- Si(100)-(2×1), with one H on each dimer atom, etch step (*O)2(*SiH)SiF + HF(g) + H2O(g) → (*O)(*SiH)SiF2 + *OH + H2O(g) (HF breaking the Si-O back bond, with H2O as the proton's relay; O inserted in two of its back bonds), 1.18 nm² cell: transition-state theory on rev-vdW-DF2//r2SCAN+rVV10 (remark: r2SCAN+rVV10 missed its lab check on barriers) log10 of the forward rate constant (s⁻¹) at 25 °C, starting from the adsorbed reactant 0.5, log10 of the forward rate constant (s⁻¹) at 250 °C, starting from the adsorbed reactant 5.2, log10 of the forward rate constant (s⁻¹) at 600 °C, starting from the adsorbed reactant 7.6
- β-Si3N4(0001) surface with 6.0 OH/nm² and 6.0 NH/nm², reaction O-H* + HfCl4 → O-HfCl3* + HCl (first ligand exchange), surface supercell of 1.50 nm²: transition-state theory on r2SCAN+rVV10 (remark: this method missed its lab check on barriers; a lower path may exist; the products lie above the transition state) base-10 logarithm of the rate constant (s⁻¹) at 400 °C, with the adsorbed state as the initial state 3.7
- fluorinated β-Ga2O3(010), θ(F) = 11.6 nm⁻², ligand transfer F* + Hhfac → hfac* + HF, which hands hfac to a top Ga atom (originally bonded to 3 F and 2 O), cell area 1.37 nm²: transition-state theory on HSE06-D3(BJ)//r2SCAN+rVV10 (remark: r2SCAN+rVV10 missed its lab check on barriers; a lower path may exist; the products lie above the transition state; the surface is metastable, as it has a lower form) base-10 logarithm of the forward rate constant in s⁻¹ at 150 °C, with the adsorbed state as the initial state 4.2, base-10 logarithm of the forward rate constant in s⁻¹ at 250 °C, with the adsorbed state as the initial state 5.8, base-10 logarithm of the forward rate constant in s⁻¹ at 350 °C, with the adsorbed state as the initial state 6.8
- clean Si(001)-(2×1) with one subsurface As atom just below the reaction site, reaction PH3(g) → PH2* + H* (dissociative adsorption) at the two atoms of one dimer (bare Si and bare Si), surface supercell of 2.36 nm²: transition-state theory on rev-vdW-DF2//r2SCAN+rVV10 (remark: r2SCAN+rVV10 missed its lab check on barriers) base-10 logarithm of the rate constant (s⁻¹) at 800 °C, with the adsorbed state as the initial state 9.4, base-10 logarithm of the rate constant (s⁻¹) at 1000 °C, with the adsorbed state as the initial state 9.9
- hydroxylated (101) surface of α-cristobalite SiO2, 4.9 OH nm⁻², all single silanols, reaction O-H* + Si2Cl6 → O-Si(SiCl3)Cl2* + HCl (first ligand exchange; SiCl3 = trichlorosilyl), surface supercell of 1.63 nm²: transition-state theory on r2SCAN+rVV10 (remark: this method missed its lab check on barriers) base-10 logarithm of the rate constant (s⁻¹) at 300 °C, with the adsorbed state as the initial state 5.8, base-10 logarithm of the rate constant (s⁻¹) at 400 °C, with the adsorbed state as the initial state 6.7
- otherwise H-covered Si(001)-2×1, reaction SiCl3* + H* → SiCl2* + HCl(g) (elimination from an adsorbed fragment; the group's Cl leaves with the other site's H, and its Si atom bonds to that site) at neighbouring atoms of two dimers in one row (Ge-SiCl3 and Ge-H), 2.36 nm² cell: transition-state theory on RPBE//r2SCAN+rVV10 (remark: not checked against measurements) log k (base 10, s⁻¹), 400 °C -4.3, log k (base 10, s⁻¹), 600 °C -0.1, log k (base 10, s⁻¹), 800 °C 2.5, log k (base 10, s⁻¹), 1000 °C 4.3
- clean GaP(110), reaction Te (adatom) + P (top layer) → Te (top layer) + P (adatom) (an adatom's exchange into the top layer), 1.25 nm² cell: transition-state theory on RPBE//r2SCAN+rVV10 (remark: not checked against measurements; a lower path may exist) log k (base 10, s⁻¹), 400 °C -0.2, log k (base 10, s⁻¹), 550 °C 2.2, log k (base 10, s⁻¹), 700 °C 3.9
- aminated monoclinic HfO2(001) with bridging NH2 at 3.8 per nm² and bridging OH at 3.8 per nm², etch step *Hf + *OH + HF(g) + NH3(g) → *Hf-F + H2O(g) + NH3(g) (HF turning OH into H2O, with NH3 as the proton's relay), cell area 1.06 nm²: transition-state theory on RPBE//r2SCAN+rVV10 (remark: not checked against measurements; the barrier may be largely the molecule's release from another site; the products lie above the transition state; the surface is metastable, as it has a lower form) base-10 logarithm of the forward rate constant in s⁻¹ at 25 °C, with the adsorbed state as the initial state 4.5, base-10 logarithm of the forward rate constant in s⁻¹ at 250 °C, with the adsorbed state as the initial state 8.0, base-10 logarithm of the forward rate constant in s⁻¹ at 600 °C, with the adsorbed state as the initial state 9.8
- H-covered Ge(110) surface, apart from the reacting sites, reaction BH3(g) → BH2* + H* (dissociative adsorption) at two bonded surface atoms (bare Ge and bare Ge), surface supercell of 1.36 nm²: transition-state theory on rev-vdW-DF2//r2SCAN+rVV10 (remark: r2SCAN+rVV10 missed its lab check on barriers) log10 of the rate constant in s⁻¹ from the start of the path at 300 °C 9.5, log10 of the rate constant in s⁻¹ from the start of the path at 400 °C 9.9, log10 of the rate constant in s⁻¹ from the start of the path at 500 °C 10.2
- 2×1-reconstructed clean Si(001) surface at +1.5% biaxial in-plane strain, reaction Al (second layer) + Si (top layer) → Al (top layer) + Si (second layer) (direct exchange between the top two layers; the two bonded atoms swap places directly, with no adatom or vacancy to help), surface supercell of 2.44 nm²: transition-state theory on HSE06-D3(BJ)//r2SCAN+rVV10 (remark: not checked against measurements; a bare dimer is flat rather than buckled in some state; its electronic state is in doubt; on this stretched face a flat dimer may be lower) log k (base 10, s⁻¹), 400 °C 0.0, log k (base 10, s⁻¹), 600 °C 3.2, log k (base 10, s⁻¹), 800 °C 5.2, log k (base 10, s⁻¹), 1000 °C 6.5
- hydroxylated anatase-phase TiO2 (001), terminal OH site density 4.7 per nm², reaction O-H* + MoO2Cl2 → O-MoO2Cl* + HCl (first ligand exchange), surface supercell of 1.28 nm²: transition-state theory on HSE06-D3(BJ)//r2SCAN+rVV10 (remark: r2SCAN+rVV10 missed its lab check on barriers; a more strongly bound state lies off this path; the products lie above the transition state) base-10 logarithm of the rate constant (s⁻¹) at 100 °C, with the adsorbed state as the initial state 5.2, base-10 logarithm of the rate constant (s⁻¹) at 200 °C, with the adsorbed state as the initial state 6.7, base-10 logarithm of the rate constant (s⁻¹) at 300 °C, with the adsorbed state as the initial state 7.7, base-10 logarithm of the rate constant (s⁻¹) at 400 °C, with the adsorbed state as the initial state 8.3
- hydroxylated hexagonal La2O3(0001) (10.0 OH nm⁻²), reaction O-HfCl3* + H2O → O-HfCl2(OH)* + HCl (co-reactant's ligand exchange; following O-H* + HfCl4 → O-HfCl3* + HCl; the grafted Hf is bonded to one O and two OH of the surface), surface supercell of 1.20 nm²: transition-state theory on r2SCAN+rVV10 (remark: this method missed its lab check on barriers; a higher saddle may lie on the way; a lower path may exist; the barrier may be largely the molecule's release from another site) base-10 logarithm of the rate constant (s⁻¹) at 400 °C, with the adsorbed state as the initial state 0.0
- otherwise hydrogen-terminated 4H-SiC(000-1) surface with steps one bilayer high, reaction CH3* → CH2* + H* (decomposition of an adsorbed fragment; the group's H moves to a surface Si atom that is two bonds from its site) at two neighbouring atoms of a step's edge (Si-CH3 and bare Si), surface supercell of 2.62 nm²: transition-state theory on r2SCAN+rVV10 (remark: this method missed its lab check on barriers) log k (base 10, s⁻¹), 1100 °C 8.3, log k (base 10, s⁻¹), 1350 °C 9.1, log k (base 10, s⁻¹), 1600 °C 9.6
- otherwise clean Si(001)-2×1 with one P atom at the nearest like top-layer site not bonded to the site, reaction SiH2* → SiH* + H* (decomposition of an adsorbed fragment; the group's H moves to a surface Si atom that is two bonds from its site) bridging the two atoms of one dimer (Si and Si), surface supercell of 2.36 nm²: transition-state theory on rev-vdW-DF2//r2SCAN+rVV10 (remark: r2SCAN+rVV10 missed its lab check on barriers) log k (base 10, s⁻¹), 400 °C 8.3, log k (base 10, s⁻¹), 600 °C 9.4, log k (base 10, s⁻¹), 800 °C 10.1, log k (base 10, s⁻¹), 1000 °C 10.5
- Ir(111) with 5.9 Cl per nm² on its terrace, etch step *IrCl2 + *Cl → IrCl3(g) (the Ir is an adatom, and takes Cl from the terrace), 1.02 nm² cell: transition-state theory on RPBE//r2SCAN+rVV10 (remark: not checked against measurements; the products lie above the transition state) base-10 logarithm of the rate constant over the barrier, in s⁻¹, at 25 °C 9.4, base-10 logarithm of the rate constant over the barrier, in s⁻¹, at 250 °C 10.7, base-10 logarithm of the rate constant over the barrier, in s⁻¹, at 600 °C 11.4
- fluorinated α-Al2O3(0001), with 15.3 bridging F per nm², etch step *AlF3 + *O + HF(g) + H2O(g) → *AlF3-F + *O-H + H2O(g) (HF splitting its H-F bond over AlF3 and O, with H2O as the proton's relay), 1.37 nm² cell: transition-state theory on r2SCAN+rVV10 (remark: not checked against measurements; a lower path may exist; a surface atom is also pulled from its site) log10 of the forward rate constant (s⁻¹) at 25 °C, starting from the adsorbed reactant -41.2, log10 of the forward rate constant (s⁻¹) at 250 °C, starting from the adsorbed reactant -19.1, log10 of the forward rate constant (s⁻¹) at 600 °C, starting from the adsorbed reactant -7.5
- clean Si0.75Ge0.25(001)-(2×1) surface, pseudomorphically strained to Si (−1.0% strain), reaction GeH4(g) → GeH3* + H* (dissociative adsorption) at the two atoms of one dimer (bare Si and bare Si), surface supercell of 2.36 nm²: transition-state theory on rev-vdW-DF2//r2SCAN+rVV10 (remark: r2SCAN+rVV10 missed its lab check on barriers; one random arrangement of the alloy) base-10 logarithm of the rate constant (s⁻¹) at 800 °C, with the adsorbed state as the initial state 10.4
- clean Si(001)-2×1, strained by −3.0% in its plane, reaction In (adatom) + Si (top layer) → In (top layer) + Si (adatom) (an adatom's exchange into the top layer), 2.22 nm² cell: transition-state theory on rev-vdW-DF2//r2SCAN+rVV10 (remark: not checked against measurements) log k (base 10, s⁻¹), 400 °C 2.4, log k (base 10, s⁻¹), 600 °C 4.9, log k (base 10, s⁻¹), 800 °C 6.5, log k (base 10, s⁻¹), 1000 °C 7.6
- Pt(111) with 0.9 F per nm² on its terrace, etch step *Pt + *F → PtF(g) (the Pt is an adatom, and takes F from the terrace), 1.07 nm² cell: transition-state theory on rev-vdW-DF2//r2SCAN+rVV10 (remark: not checked against measurements; another form of the site takes a further ligand with no barrier; its electronic state is in doubt; the products lie above the transition state; the saddle may be that of another motion) base-10 logarithm of the rate constant over the barrier, in s⁻¹, at 25 °C 8.3, base-10 logarithm of the rate constant over the barrier, in s⁻¹, at 250 °C 10.1, base-10 logarithm of the rate constant over the barrier, in s⁻¹, at 600 °C 11.0
- clean GaAs(110) surface, etch step Cl2(g) → Cl (on 1 As) + Cl (on 1 Ga) (Cl2 breaking its Cl-Cl bond), cell area 1.35 nm²: transition-state theory on HSE06-D3(BJ)//r2SCAN+rVV10 (remark: not checked against measurements; a barrierless path may exist) log10 of the rate constant of crossing the barrier in s⁻¹ from the start of the path, 25 °C 11.0, log10 of the rate constant of crossing the barrier in s⁻¹ from the start of the path, 250 °C 11.6, log10 of the rate constant of crossing the barrier in s⁻¹ from the start of the path, 600 °C 11.9
- AlN(10-10), with one NH2 on each top Al and one H on each top N, reaction N-H* + N-AlMe2* → (N)2AlMe* + CH4 (later ligand exchange; following N-H* + AlMe3 → N-AlMe2* + CH4; the grafted Al is bonded to one N and one NH2 of the surface), 0.93 nm² cell: transition-state theory on r2SCAN+rVV10 (remark: this method missed its lab check on barriers; a higher saddle may lie on the way; a lower path may exist) log k (base 10, s⁻¹), 100 °C -6.3, log k (base 10, s⁻¹), 200 °C -2.3, log k (base 10, s⁻¹), 300 °C 0.4, log k (base 10, s⁻¹), 400 °C 2.3
- O-covered Ru(0001) (4.0 O atoms per nm² on the terrace), etch step *RuO + *O → RuO2(g) (the Ru is an adatom, and takes O from the terrace), cell area 1.01 nm²: transition-state theory on rev-vdW-DF2//r2SCAN+rVV10 (remark: not checked against measurements; the products lie above the transition state) base-10 logarithm of the rate constant over the barrier, in s⁻¹, at 25 °C 5.7, base-10 logarithm of the rate constant over the barrier, in s⁻¹, at 250 °C 8.9, base-10 logarithm of the rate constant over the barrier, in s⁻¹, at 600 °C 10.5
- otherwise pristine Si(001)-2×1 surface except for one Sb atom located just underneath the site, reaction Cl* + H* → HCl(g) (recombinative desorption) at neighbouring atoms of two dimers in one row (Si-Cl and Si-H), surface supercell of 2.36 nm²: transition-state theory on r2SCAN+rVV10 (remark: this method missed its lab check on barriers; the products lie above the transition state; the saddle may be that of another motion) log k (base 10, s⁻¹), 400 °C -5.5, log k (base 10, s⁻¹), 600 °C -1.1, log k (base 10, s⁻¹), 800 °C 1.7, log k (base 10, s⁻¹), 1000 °C 3.6
- bare bixbyite In2O3(111), ligand transfer O* + NbF5 → O-NbF4* + F*, which hands F to a top In atom (originally bonded to 5 O), 1.78 nm² cell: transition-state theory on r2SCAN+rVV10 (remark: not checked against measurements; a higher saddle may lie on the way) base-10 logarithm of the forward rate constant in s⁻¹ at 150 °C, with the adsorbed state as the initial state -0.1, base-10 logarithm of the forward rate constant in s⁻¹ at 250 °C, with the adsorbed state as the initial state 2.4, base-10 logarithm of the forward rate constant in s⁻¹ at 350 °C, with the adsorbed state as the initial state 4.0